{"formula": "smithsonite (ZnCO3)", "sg": "R-3c", "case": "+1.5% uniaxial strain along [1-100], other dimensions held", "xc": "PBEsol", "mean distance to the nearest neighbour [Å]": 1.454, "shortest distance from Zn to its first shell of neighbours [Å]": 2.102, "longest distance from Zn to its first shell of neighbours [Å]": 2.132}